[Ni(SnF6)(pyrazine)2]_n (ε = +0.5%) by r2SCAN-D4 -> binding energy of CO2 65.2 kJ mol⁻¹, binding energy of C2H2 59.6 kJ mol⁻¹, magnitude of the Xe adsorption energy 31.6 kJ mol⁻¹
CuYCaCl6 (P312) by r2SCAN+rVV10 -> density 2.97 g/cm3, cohesive energy 4.26 eV/atom
gillespite-type CrCaSi4O10 by r2SCAN+U -> ΔH_f -3.04 eV/atom
SiHF2(NMe2), 450 °C by B3LYP-D3(BJ) saddle energies with OrbMol vibrations in transition-state theory -> log10 of the oxide selectivity 3.40
Ni2TbGe2 (I4/mmm) by r²SCAN -> volume per atom 15.9 Å³ per atom
V2ZrCaO8 (I-4m2) by HSE06 -> theoretical minimum direct energy gap 3.98 eV
Ga3InN4 (P6_3mc), gap: G0W0, wavelength: 589, thickness: 500 by r2SCAN with spin-orbit coupling, by independent particles and with the shift to G0W0's gap, at 589 nm -> refractive index at 589 nm including spin-orbit coupling (for photon energies below the direct gap) 2.43, refractive-index anisotropy Δn at 589 nm (when below the direct energy gap, including spin-orbit effects) 0.016
Si: the Si(001) surface with 1 Br, 1 P and 1 Si added, structure b4aabc by our DFT code (PBEsol) -> E_rel (start = 0) -1.29 eV
BiBO3 (Cc) by r2SCAN+rVV10 -> density 7.04 g/cm3, energy above the convex hull of competing phases 17 meV/atom, cohesive energy 5.51 eV/atom
WSe2, doped with 10^20 cm⁻³ Ta, grown at 900 °C with anion share 0.45 by VASP (PBEsol) -> decimal logarithm of the hole number density per cubic centimetre 20.00, log10 concentration at the solubility limit (at./cm³) 21.10, supersaturation expressed as a chemical potential difference -0.616 eV
Li12Te5I2 (R-3m) by HSE06 -> theoretical minimum direct energy gap 4.00 eV
NiTb2N (P6_3/mmc) by GGA-PBEsol (remark: 4f moments left out) -> total magnetic moment per atom 0.00 μB per atom
K26Si6O25 (P3) by r²SCAN -> ΔH_f -2.12 eV/atom
KRbSiF6 (F-43m) by r²SCAN -> density 3.16 g/cm3, energy above the convex hull of competing phases 5 meV/atom, cohesive energy 4.70 eV/atom
Mo2CaP2 (I4/mmm) by GGA-PBE -> total magnetic moment per atom 0.00 μB per atom
GaHgCu3S4 (Cm) by r²SCAN -> volume per atom 19.1 Å³ per atom
wulfenite (PbMoO4) (I41/a) by r²SCAN -> ΔH_f -1.97 eV/atom [experiment: formation enthalpy -1051.9 kJ/mol (wulfenite, 298.15 K)]
SiO2: α-quartz with 2 O added, structure f16abb by our DFT code (PBEsol) -> E_rel (start = 0) -3.15 eV
Yb3KSi5(010) surface (Cmcm) by r2SCAN+rVV10 -> work function φ 1.84 eV
layered perovskite TiLaNaO4 by r²SCAN -> density 4.91 g/cm3, energy above the convex hull of competing phases 2 meV/atom, cohesive energy 6.25 eV/atom
RbCdBr3 (Pnma) by r2SCAN+rVV10 -> volume per atom 30.8 Å³ per atom
Os(0001) at 400 °C and 100 Pa by VASP (RPBE) (remark: counted from water less hydrogen) -> energy of oxygen in the adsorbed state 0.07 eV
Bi impurity in Ag at 480 °C and +1.5 GPa by PBEsol barriers and modes in the five-frequency model (remark: positive pressure is hydrostatic tension) -> log₁₀ D_solute (cm²/s) -11.31
BaAlGe (P-6m2) by GGA-PBE -> volume per atom 28.7 Å³ per atom